First-principles data

compound & space group & system & theory & result \\
\hline
palladium selenate & C2/c, no. 15 & - & r2SCAN meta-GGA & rms displacement at 298 K (Pd, a) 0.098 Å; rms displacement at 298 K (Pd, b) 0.125 Å; rms displacement at 298 K (Pd, c) 0.097 Å; rms displacement at 298 K (Se, a) 0.088 Å; rms displacement at 298 K (Se, b) 0.126 Å; rms displacement at 298 K (Se, c) 0.094 Å \\
ScRhSi$_{2}$ & Pnma, no. 62 & hole transport & HSE06 + SOC & Seebeck coefficient at 300 K (doping 1e+18 per cm³) 0 μV/K; Seebeck coefficient at 300 K (doping 1e+19 per cm³) 0 μV/K; Seebeck coefficient at 300 K (doping 1e+20 per cm³) -1 μV/K; Seebeck coefficient at 300 K (doping 1e+21 per cm³) 2 μV/K \\
RbNH₂SO₃ & Pbca & - & r2SCAN meta-GGA & mean on site force constant (Rb) 35 N/m; mean on site force constant (N) 698 N/m; mean on site force constant (H) 260 N/m; mean on site force constant (S) 1228 N/m; mean on site force constant (O) 367 N/m \\
Zn$_{2}$GeSiP$_{4}$ & I$\bar{4}$, no. 82 & - & r2SCAN meta-GGA & Frohlich binding (hole) 8 meV; Frohlich binding (electron) 9 meV \\